DFT results

| Compound | Case | Method | Remark | Mean Cl-Al ICOHP (added Cl bonded to 1 Al) [eV] | Mean Cl-Al bond order ICOBI (added Cl bonded to 1 Al) |
|---|---|---|---|---|---|
| AlN (0001) face bearing H2O on one in four first-layer Al atoms and OH on all the others, once it has adsorbed 2.0 HCl/nm² | 1.00 nm² cell | r2SCAN+rVV10 | a rebuilt layer, which a real surface needn't reach; from a provisional projection; the polar slab has an unscreened field; the starting surface has a lower form | -7.39 | 0.87 |